DFT results

* WZrC in P3m1: PET-OMat-S (machine-learned potential) lowest zone-centre optic mode frequency (negative when imaginary) 141.5 cm-1
* Nb2W3 in I4/mmm: SevenNet-0 (machine-learned potential) lowest zone-centre optic mode frequency (negative when imaginary) 42.39 cm-1
* rock-salt lithium chloride in Fm-3m, (110) biaxial strain, ε = -3%: DFT (PBEsol) lowest zone-centre optic mode frequency (negative when imaginary) 213.7 cm-1
* Si2As2O in Cmc21: DFT (PBE) lowest zone-centre optic mode frequency (negative when imaginary) 72.45 cm-1